DFT results

L10 NiPt [P4/mmm]
functional: DFT-PBEsol
heat of formation: -0.09 eV per atom
observed: Pt0.5Ni0.5 (alloy, Fm-3m): formation enthalpy = -9.264 kJ/mol (298 K, solid solution, from solid Pt and Ni)

SnSb (tin antimonide) [P-6m2, hexagonal]
functional: DFT-PBE
heat of formation: 0.13 eV per atom

GaAl6NAs6 [Imm2, orthorhombic]
functional: DFT-PBE
heat of formation: -0.44 eV per atom

CsFeMo2O8 [P-3m1, trigonal]
functional: WC
remark: doubtful: it includes the strain energy of another functional's geometry
heat of formation: -1.91 eV per atom

HfSi3C4 [P3m1, trigonal]
functional: DFT-PBE
heat of formation: -0.16 eV per atom

TiIrSi2 [Pmmm, orthorhombic]
functional: PET-OMat-S (machine-learned potential)
heat of formation: -0.51 eV per atom

Sc4VN5 [R-3m, rhombohedral]
functional: DFT-PBEsol
heat of formation: -1.91 eV per atom

HoMn12C6 [R-3m]
functional: DFT-PBE
heat of formation: -0.07 eV per atom

K4CdNi3F12 [R-3m, rhombohedral]
functional: PBE+U
heat of formation: -2.66 eV per atom

ordered Sb0.5P0.5AsAl [Cm, monoclinic]
functional: PBE+D3
heat of formation: -0.20 eV per atom

LiH4GaO4 [P2/m, monoclinic]
functional: DFT-PBE
remark: doubtful: it includes the strain energy of another functional's geometry
heat of formation: -1.32 eV per atom

ordered Zn0.5Mg0.5O [P4/nmm, tetragonal]
functional: AM05
remark: doubtful: it relaxed to a cell whose proportions differ from the given one's by over 8%
heat of formation: -1.82 eV per atom